Calculated properties

CoNi3Cu2 in Pmn2_1, #31 by EAM (force field) => mean atomic volume 11.3 A^3/atom
InGaAl2NP3 in Cm by DFT (r2SCAN) => mean atomic volume 19.2 A^3/atom